Computed values

Formula	Symmetry	Case	Functional	Antimony isomer shift referenced to InSb [mm/s]	Sb quadrupole interaction eQV_zz [mm/s]	Electric field gradient V_zz at Sb [×10²¹ V/m²]	Sb quadrupolar asymmetry parameter η_Q
tetragonal Ca4SbTe2I	#139	Sb-121 Moessbauer spectrometry	r²SCAN+rVV10	1.64	3.28	-7.49	0.00
monoclinic Na3Mg2SbO6	#12	Sb-121 Moessbauer spectrometry	r²SCAN	7.78	-1.30	2.96	0.35
monoclinic NiSnSbO6	#15	Sb-121 Moessbauer spectrometry	r²SCAN	7.69	2.95	6.73	0.98
monoclinic Rb2KSbBr6	#14	Sb-121 Moessbauer spectrometry	r²SCAN+rVV10	-9.89	-0.60	1.38	0.31
tetragonal MgAg2Sb	#123	Sb-121 Moessbauer spectrometry	r²SCAN	-0.62	-7.91	18.0	0.00
tetragonal NbNi9Sb2	#123	Sb-121 Moessbauer spectrometry	r²SCAN	3.21	-1.11	2.54	0.00
rhombohedral Li4Y3SbS8	#166	Sb-121 Moessbauer spectrometry	r²SCAN	-9.04	0.49	-1.13	0.00
tetragonal SrPd2GeSb	#129	Sb-121 Moessbauer spectrometry	r²SCAN	1.23	-2.93	6.68	0.00